Calculated properties

With rev-vdW-DF2, we obtain for an ordered monolayer of the alcohol C10H5F17O (R-OH → RO* + H*, R = 1H,1H,2H,2H-perfluorodecyl, H* on a surface anion) on unpassivated (0001) face of hexagonal La₂O₃ (2.49 molecules per nm², 1 per cell) (remark: this kind of calculation missed its lab check; includes a rearrangement of the surface) a SAM thickness (uncoated surface's top atom to molecules' top atom, H atoms excluded) of 12.0 Å. With rev-vdW-DF2, we obtain for an ordered monolayer of the carboxylic acid C5H10O2 (R-COOH → RCOO* + ½ H2, R = butyl) on bare ZrN(100) (3.18 molecules per nm², 1 per cell) (remark: this kind of calculation missed its lab check) a SAM thickness (uncoated surface's top atom to molecules' top atom, H atoms excluded) of 4.4 Å. Calculations on an ordered monolayer of the amine C18H39N (R-NH2 → RNH2*, R = octadecyl) on bare AlN(101̄0) surface (2.59 molecules per nm², 2 per cell) with rev-vdW-DF2 (remark: this kind of calculation missed its lab check; protons moved, so the layer isn't quite the equation's product) yield a SAM thickness (uncoated surface's top atom to molecules' top atom, H atoms excluded) of 12.6 Å. With rev-vdW-DF2, we obtain for an ordered monolayer of the carboxylic acid C5H10O2 (R-COOH → RCOO* + H*, R = butyl, H* on a surface anion) on clean rutile TiO₂ (110) surface (3.49 molecules per nm², 2 per cell) (remark: this kind of calculation missed its lab check; sensitive to the slab's thickness; protons moved, so the layer isn't quite the equation's product) a SAM thickness (uncoated surface's top atom to molecules' top atom, H atoms excluded) of 4.4 Å. Calculations on an ordered monolayer of the alkyne C10H18 (R-C≡CH → RCC* + ½ H2, R = octyl) on bare Al(111) (4.84 molecules per nm², 1 per cell) with rev-vdW-DF2 (remark: this kind of calculation missed its lab check) yield a SAM thickness (uncoated surface's top atom to molecules' top atom, H atoms excluded) of 10.8 Å. Calculations on an ordered monolayer of the amine C10H6F17N (R-NH2 → RNH2*, R = 1H,1H,2H,2H-perfluorodecyl) on adsorbate-free Co(0001) surface (2.72 molecules per nm², 1 per cell) with rev-vdW-DF2 (remark: this kind of calculation missed its lab check) yield a SAM thickness (uncoated surface's top atom to molecules' top atom, H atoms excluded) of 11.7 Å. Calculations on an ordered monolayer of the alcohol C12H26O (R-OH → RO* + ½ H2, R = dodecyl) on adsorbate-free Cu(100) surface (4.51 molecules per nm², 2 per cell) with rev-vdW-DF2 (remark: this kind of calculation missed its lab check) yield a SAM thickness (uncoated surface's top atom to molecules' top atom, H atoms excluded) of 13.7 Å. Calculations on an ordered monolayer of the carboxylic acid C7H6O2 (R-COOH → RCOO* + ½ H2, R = phenyl) on adsorbate-free Ag(111) surface (3.47 molecules per nm², 1 per cell) with rev-vdW-DF2 (remark: this kind of calculation missed its lab check) yield a SAM thickness (uncoated surface's top atom to molecules' top atom, H atoms excluded) of 6.6 Å.